Crystal  Space group  System  Functional  Result
TaBeB  P-6m2  -  DFT (r2SCAN)  G-modulus 239 GPa; Young's modulus 546 GPa
Th-Ag-Zn compound Th$_{2}$AgZn$_{3}$  Pmm2  V$_{\mathrm{Zn}}$[0] center  r2SCAN+rVV10  vacancy-induced change in total magnetic moment 0.00 μB
La$_{3}$GaO$_{6}$ (lanthanum gallium oxide)  Cmc2$_{1}$  -  r2SCAN+rVV10  V/N 15.7 Å^3/atom
Ge$_{2}$Te$_{3}$  P$\bar{1}$  -  DFT (r2SCAN)  G-modulus 5 GPa; Young's modulus 13 GPa